Calculated properties

tetragonal NaMgSb (100) (P4/nmm), slab thickness = 11.5 Å by HSE06@PBE => ionization potential 4.50 eV
tetragonal YScRuAg (110) (P4mm), slab thickness = 9.3 Å by r2SCAN => surface energy γ 1.37 J m-2
rhombohedral Ta2W2Mo (11-20) (R-3m), slab thickness = 9.0 Å by r2SCAN => near-Fermi-level density of states (DOS, window half-width ≈ 0.2 eV) 0.681 states/eV per atom
tetragonal TaPd8 (100) (I4/mmm), slab thickness = 4.1 Å by v2-sregTM => computed band gap E_g 0.00 eV
monoclinic Li5CuO4 (100) (C2/m), slab thickness = 8.9 Å by TPSS => computed smallest direct gap 1.017 eV
tetragonal Ta4FeCo (I422) by EAM (force field) => c44 52.34 GPa, Poisson's ratio (Voigt–Reuss–Hill average) 0.356, longitudinal wave velocity of the polycrystalline aggregate 3.882 km/s, polycrystalline transverse sound velocity 1.834 km/s, θ_D^el 245.3 K
CsHSe (R3m), (11-20) surface, 11.2 Å film by sX-LDA => computed band gap E_g 3.20 eV
monoclinic Mg2TaN3 (C2/m) by PET-MAD-S 1.6 (machine-learned potential) => lowest ω_opt(Γ) (< 0 if imaginary) 37.47 cm^-1